Crystal; Symmetry; System; Theory; Result
LaCuGe; P-6m2; +1.5% (0001) biaxial strain; r2SCAN; "lattice constant a 4.303 Å; lattice constant c 4.213 Å; density 6.763 g/cm³; mean distance to the nearest neighbour 2.742 Å; shortest distance from La to its first shell of neighbours 3.257 Å; longest distance from La to its first shell of neighbours 3.257 Å"
CHI3; P63; external pressure of 3 GPa; rVV10; mean electron effective mass 0.57 electron masses